First-principles data

SrRuO3 (space group Cmcm), neutral Ru vacancy, 30-atom cell, from the pure elements
functional: DFT (r2SCAN)
remark: doubtful: it includes the strain energy of another functional's geometry
defect formation energy: 3.2 eV